Computed values

crystal; space group; system; theory; remark; result
Ni5Si; P-62m; ε_[11-20] = +2.25%, uniaxial; TPSS; -; electronic density of states near the Fermi level (within about 0.2 eV) 1.255 states/eV per atom
Rh5Co3; P4/mmm; -; r²SCAN+rVV10; -; "electronic density of states near the Fermi level (within about 0.2 eV) 1.150 states/eV per atom; spin polarisation of the electronic states near the Fermi level -7.33 %; maximum atom-resolved spin moment 2.132 μ_B"
Sc4La2Sb2S; Cm; -; DFT-LDA; -; electronic density of states near the Fermi level (within about 0.2 eV) 1.041 states/eV per atom
ZnSbAs; P3m1; -1.5% equibiaxial strain in (0001); LAK; -; "electronic density of states near the Fermi level (within about 0.2 eV) 0.343 states/eV per atom; ⟨vF⟩ 9.854 10⁵ m/s"
Hf4C2AsS; P-6m2; ε_[0001] = +0.5%, uniaxial; SCAN+rVV10; -; electronic density of states near the Fermi level (within about 0.2 eV) 0.318 states/eV per atom
CuPt8; I4/mmm; fixed Rh8Cu cell; r²SCAN+rVV10; -; electronic density of states near the Fermi level (within about 0.2 eV) 0.955 states/eV per atom
Ag7Ga3; C2/m; -; DFT (PBEsol); -; electronic density of states near the Fermi level (within about 0.2 eV) 0.270 states/eV per atom
Nb2Se3; P21/m; +3.6% biaxial strain in the (100) plane, other dimensions held; r2SCAN meta-GGA; -; "electronic density of states near the Fermi level (within about 0.2 eV) 0.517 states/eV per atom; energy difference ΔE with respect to the unstrained lattice 27.27 meV atom⁻¹; mean in-plane stress (negative in compression) 5.304 GPa"
Al4Cu2AgIr; P3m1; -; rev-vdW-DF2; -; electronic density of states near the Fermi level (within about 0.2 eV) 0.234 states/eV per atom
RhCo2Fe; I-4m2; -; DFT-LDA; -; "electronic density of states near the Fermi level (within about 0.2 eV) 1.738 states/eV per atom; ⟨vF⟩ 2.471 10⁵ m/s; spin polarisation of the electronic states near the Fermi level 16.54 %; maximum atom-resolved spin moment 1.692 μ_B"
Ba2Li6In; P-3m1; -1.5% uniaxial strain along [0001]; HISS; doubtful: the k-mesh, or the interpolation on it, may be too coarse; "electronic density of states near the Fermi level (within about 0.2 eV) 0.492 states/eV per atom; energy difference ΔE with respect to the unstrained lattice 0.373 meV atom⁻¹; uniaxial tensile stress (negative in compression) -0.125 GPa"
FeSc4SeS2; P2/m; -; HSE12s; -; electronic density of states near the Fermi level (within about 0.2 eV) 0.068 states/eV per atom
L10 AlTi; -; ε_[110] = +2.25%, uniaxial; DFT-LDA; -; "electronic density of states near the Fermi level (within about 0.2 eV) 0.920 states/eV per atom; ⟨vF⟩ 3.630 10⁵ m/s; energy difference ΔE with respect to the unstrained lattice 2.660 meV atom⁻¹; uniaxial tensile stress (negative in compression) 2.748 GPa"
Ag3Ba2Se2S2; I4/mmm; -; vdW-DF3-opt2; -; electronic density of states near the Fermi level (within about 0.2 eV) 0.247 states/eV per atom
Pt2TiS5Se; P3m1; -1% equibiaxial strain in (0001); N12; -; electronic density of states near the Fermi level (within about 0.2 eV) 0.109 states/eV per atom
CrMo3N4; R-3m; -; WC; doubtful; "electronic density of states near the Fermi level (within about 0.2 eV) 0.609 states/eV per atom; maximum atom-resolved spin moment 2.567 μ_B"